At the r²SCAN level, YScAl2 in Fm-3m shows an optical reflectivity R at 450 nm of 55 %, an optical reflectivity R at 550 nm of 61 %, an optical reflectivity R at 633 nm of 60 % and an optical reflectivity R at 650 nm of 59 %.
At the r²SCAN level, Eu3Ga2 in C2/c shows an optical reflectivity R at 450 nm of 43 %, an optical reflectivity R at 550 nm of 49 %, an optical reflectivity R at 633 nm of 52 % and an optical reflectivity R at 650 nm of 53 %.
At the r²SCAN level, Al11S16 in P-4m2 shows an optical reflectivity R at 450 nm of 19 %, an optical reflectivity R at 550 nm of 16 %, an optical reflectivity R at 633 nm of 14 % and an optical reflectivity R at 650 nm of 13 %.
According to r²SCAN, chi-phase Sc5Re24 has an optical reflectivity R at 450 nm of 59 %, an optical reflectivity R at 550 nm of 60 %, an optical reflectivity R at 633 nm of 59 % and an optical reflectivity R at 650 nm of 59 %.
At the r²SCAN level, Ta4Rh5Zn in P4/mmm shows an optical reflectivity R at 450 nm of 55 %, an optical reflectivity R at 550 nm of 58 %, an optical reflectivity R at 633 nm of 57 % and an optical reflectivity R at 650 nm of 56 %.
According to r²SCAN, TbAu2In in Fm-3m has an optical reflectivity R at 450 nm of 50 %, an optical reflectivity R at 550 nm of 75 %, an optical reflectivity R at 633 nm of 80 % and an optical reflectivity R at 650 nm of 81 %.
According to r2SCAN+rVV10, AgBi2S4 in Fd-3m has an optical reflectivity R at 450 nm of 37 %, an optical reflectivity R at 550 nm of 33 %, an optical reflectivity R at 633 nm of 31 % and an optical reflectivity R at 650 nm of 30 %.
According to r²SCAN, YNi3Ga2 in P-62m has an optical reflectivity R at 450 nm of 48 %, an optical reflectivity R at 550 nm of 54 %, an optical reflectivity R at 633 nm of 54 % and an optical reflectivity R at 650 nm of 54 %.
At the r²SCAN level, HfRhZnAl in F-43m shows an optical reflectivity R at 450 nm of 45 %, an optical reflectivity R at 550 nm of 41 %, an optical reflectivity R at 633 nm of 49 % and an optical reflectivity R at 650 nm of 53 %.
At the r²SCAN level, ZrNb2As in Cmcm shows an optical reflectivity R at 450 nm of 50 %, an optical reflectivity R at 550 nm of 53 %, an optical reflectivity R at 633 nm of 52 % and an optical reflectivity R at 650 nm of 52 %.
At the r²SCAN level, Pt15AlSn4 in P4/mmm shows an optical reflectivity R at 450 nm of 61 %, an optical reflectivity R at 550 nm of 63 %, an optical reflectivity R at 633 nm of 62 % and an optical reflectivity R at 650 nm of 61 %.
At the r²SCAN level, Y3HfAl8 in R3m shows an optical reflectivity R at 450 nm of 58 %, an optical reflectivity R at 550 nm of 63 %, an optical reflectivity R at 633 nm of 61 % and an optical reflectivity R at 650 nm of 60 %.
According to r²SCAN, Y2CuGe in Amm2 has an optical reflectivity R at 450 nm of 37 %, an optical reflectivity R at 550 nm of 47 %, an optical reflectivity R at 633 nm of 50 % and an optical reflectivity R at 650 nm of 50 %.
According to r²SCAN, La2Pd3PtIn2 in P3m1 has an optical reflectivity R at 450 nm of 40 %, an optical reflectivity R at 550 nm of 34 %, an optical reflectivity R at 633 nm of 54 % and an optical reflectivity R at 650 nm of 57 %.
According to r²SCAN, Ta2NiRh2 in Cmc2_1 has an optical reflectivity R at 450 nm of 51 %, an optical reflectivity R at 550 nm of 48 %, an optical reflectivity R at 633 nm of 47 % and an optical reflectivity R at 650 nm of 48 %.
At the r²SCAN level, TiNi4Ga3 in P4/mmm shows an optical reflectivity R at 450 nm of 54 %, an optical reflectivity R at 550 nm of 52 %, an optical reflectivity R at 633 nm of 47 % and an optical reflectivity R at 650 nm of 47 %.
According to r²SCAN, SrAg2AlS4 in I222 has an optical reflectivity R at 450 nm of 15 %, an optical reflectivity R at 550 nm of 15 %, an optical reflectivity R at 633 nm of 15 % and an optical reflectivity R at 650 nm of 16 %.
According to r²SCAN, Pd5CdAs in P4/mmm has an optical reflectivity R at 450 nm of 58 %, an optical reflectivity R at 550 nm of 61 %, an optical reflectivity R at 633 nm of 60 % and an optical reflectivity R at 650 nm of 60 %.
At the r²SCAN level, Dy2Pd2Cd in P4/mbm shows an optical reflectivity R at 450 nm of 47 %, an optical reflectivity R at 550 nm of 47 %, an optical reflectivity R at 633 nm of 55 % and an optical reflectivity R at 650 nm of 57 %.
At the r²SCAN level, Zr2RuPd in P4/mmm shows an optical reflectivity R at 450 nm of 42 %, an optical reflectivity R at 550 nm of 47 %, an optical reflectivity R at 633 nm of 54 % and an optical reflectivity R at 650 nm of 54 %.
According to r²SCAN, Pd5AgAs in P4/mmm has an optical reflectivity R at 450 nm of 53 %, an optical reflectivity R at 550 nm of 55 %, an optical reflectivity R at 633 nm of 58 % and an optical reflectivity R at 650 nm of 59 %.
At the r²SCAN level, Sc2Pd2Ga3Al in Cm shows an optical reflectivity R at 450 nm of 49 %, an optical reflectivity R at 550 nm of 53 %, an optical reflectivity R at 633 nm of 54 % and an optical reflectivity R at 650 nm of 55 %.
At the r²SCAN level, CuIn3Ga3Ge2 in P-62m shows an optical reflectivity R at 450 nm of 83 %, an optical reflectivity R at 550 nm of 83 %, an optical reflectivity R at 633 nm of 82 % and an optical reflectivity R at 650 nm of 82 %.
According to r²SCAN, La2AgZn3Sn4 in P-4m2 has an optical reflectivity R at 450 nm of 59 %, an optical reflectivity R at 550 nm of 59 %, an optical reflectivity R at 633 nm of 58 % and an optical reflectivity R at 650 nm of 59 %.
At the r²SCAN level, LaPt2Zn in R-3m shows an optical reflectivity R at 450 nm of 54 %, an optical reflectivity R at 550 nm of 48 %, an optical reflectivity R at 633 nm of 54 % and an optical reflectivity R at 650 nm of 55 %.
According to r²SCAN, CaScSi2 in Amm2 has an optical reflectivity R at 450 nm of 40 %, an optical reflectivity R at 550 nm of 42 %, an optical reflectivity R at 633 nm of 38 % and an optical reflectivity R at 650 nm of 38 %.
According to r²SCAN, La2Ga3Al5 in Ibam has an optical reflectivity R at 450 nm of 60 %, an optical reflectivity R at 550 nm of 60 %, an optical reflectivity R at 633 nm of 61 % and an optical reflectivity R at 650 nm of 61 %.
According to r²SCAN, Sr2RuRhGe2 in P-4m2 has an optical reflectivity R at 450 nm of 37 %, an optical reflectivity R at 550 nm of 40 %, an optical reflectivity R at 633 nm of 46 % and an optical reflectivity R at 650 nm of 46 %.
At the r²SCAN level, Ti6Sb2P in P-62m shows an optical reflectivity R at 450 nm of 45 %, an optical reflectivity R at 550 nm of 48 %, an optical reflectivity R at 633 nm of 59 % and an optical reflectivity R at 650 nm of 61 %.
At the r²SCAN level, LaYNiRh in Amm2 shows an optical reflectivity R at 450 nm of 55 %, an optical reflectivity R at 550 nm of 57 %, an optical reflectivity R at 633 nm of 58 % and an optical reflectivity R at 650 nm of 58 %.
At the r²SCAN level, Mg3Ag4Ga in R-3m shows an optical reflectivity R at 450 nm of 75 %, an optical reflectivity R at 550 nm of 63 %, an optical reflectivity R at 633 nm of 62 % and an optical reflectivity R at 650 nm of 61 %.
At the r²SCAN level, LaYIrZn in F-43m shows an optical reflectivity R at 450 nm of 50 %, an optical reflectivity R at 550 nm of 39 %, an optical reflectivity R at 633 nm of 39 % and an optical reflectivity R at 650 nm of 40 %.